[PBEsol] hexagonal La2O2S in P-3m1, +4.5% biaxial strain in the (0001) plane (remark: doubtful): hole effective mass (harmonic mean over directions) = 1.798 mₑ